triclinic MgV4S5 (P-1, no. 2); r2SCAN+rVV10; calculated band gap: 0.96 eV
KFe2S3 (Cmcm); r2SCAN+rVV10; net magnetic moment: 0.00 μB/atom
trigonal KBe2F5 (P321, no. 150); DFT (PBE); formation energy: -3.18 eV/atom
tetragonal Th4UC5 (I4/m, no. 87); r2SCAN meta-GGA; formation energy: -0.39 eV/atom
rhombohedral KNiAsO4 (R-3, no. 148); r2SCAN+rVV10; volume: 14.4 Å³/atom
tetragonal V5Co4Ge4 (I-42m, no. 121); r2SCAN meta-GGA; volume: 13.4 Å³/atom
Sr4As2O (I4/mmm); r2SCAN meta-GGA; volume: 27.5 Å³/atom
KCuNiSe2 (I-4m2); r2SCAN meta-GGA; density: 4.97 g/cm³; energy above competing phases: 47 meV/atom; cohesive energy: 3.51 eV/atom; states at Fermi level: 0.62 per eV per atom
cubic Rb(ClO4)He (F-43m, no. 216); DD-r2SCANH with spin-orbit coupling; excess of the least direct gap over the band gap by DD-r2SCANH: 0.00 eV
monoclinic Cr2TaWO8 (P2, no. 3); r2SCAN meta-GGA; volume: 10.7 Å³/atom
Rb3LuCl6 (P21/c); r2SCAN+rVV10; calculated band gap: 5.96 eV
triclinic BeB3O5F (P1, no. 1); DFT (PBE); density: 2.86 g/cm³; energy above competing phases: 44 meV/atom; cohesive energy: 6.44 eV/atom
cubic Cu6VO8Br (Fm-3m, no. 225); r2SCAN meta-GGA; formation energy: -1.07 eV/atom
rhombohedral NaZn4As3 (R-3m, no. 166); r2SCAN+rVV10; formation energy: -0.34 eV/atom
cubic rubidium hexafluoroniobate (RbNbF6) (Fm-3m, no. 225); DFT (PBE); calculated band gap: 5.64 eV
tetragonal LiMn2SbTe (P4mm, no. 99); a study of an altermagnet's splitting in HSE06 (with r2SCAN's k-mesh correction); mean altermagnetic splitting in HSE06: 0.184 eV
Mn2Ni4InSn (P4/mmm); r2SCAN meta-GGA; density: 8.81 g/cm³; energy above competing phases: 30 meV/atom; cohesive energy: 4.07 eV/atom; states at Fermi level: 0.60 per eV per atom
Lu4O5S (C2/c); DD-RSH-CAM with spin-orbit coupling; calculated excess of the least direct gap over the band gap by DD-RSH-CAM: 0.00 eV
YMg2Pd3 (P-3m1); r2SCAN meta-GGA; formation energy: -0.74 eV/atom
tetragonal FeVCl2F4 (P4_2nm, no. 102); r2SCAN+U; spin polarisation of a current along its best direction: 0.0 %; largest altermagnetic splitting: 0.00 eV; mean altermagnetic splitting: 0.000 eV; lead of the best altermagnetic order over the best other: -9.3 meV per magnetic atom
orthorhombic rubidium peroxide (Rb2O2) (Immm, no. 71); r2SCAN meta-GGA; energy to give off O2: 2.64 eV per molecule; mass that the first step gives off as O2: 7.9 %
monoclinic Cs4PtO4 (C2/m, no. 12); r2SCAN+rVV10; formation energy: -1.29 eV/atom
hexagonal Ca5Ir9Sn2B2 (P-6m2, no. 187); r2SCAN meta-GGA; net magnetic moment: 0.00 μB/atom
rhombohedral molybdenum trifluoride (MoF3) (R32, no. 155); r2SCAN+U; calculated band gap: 4.60 eV
cubic Rb2AuRhCl6 (Fm-3m, no. 225); r2SCAN+rVV10; net magnetic moment: 0.00 μB/atom
alpha-ferric oxide; r2SCAN meta-GGA; formation energy: -1.53 eV/atom; vs measured: formation enthalpy = -824.2 kJ/mol
cubic Ru2CrSb (Fm-3m, no. 225); r2SCAN meta-GGA; volume: 14.9 Å³/atom
Tl4PbO3 (R3m); r2SCAN meta-GGA; density: 9.68 g/cm³; energy above competing phases: 82 meV/atom
tetragonal Ba2AlMoO6 (I4/mmm, no. 139); r2SCAN+U; density: 6.54 g/cm³; energy above competing phases: 51 meV/atom
monoclinic PbPt2O6 (C2/c, no. 15); r2SCAN meta-GGA; net magnetic moment: 0.00 μB/atom
tetragonal NaInS2 (I4_1/amd, no. 141); r2SCAN+rVV10; net magnetic moment: 0.00 μB/atom
tetragonal BaZn2P2 (I4/mmm, no. 139); HSE06 hybrid DFT; calculated least direct gap: 0.93 eV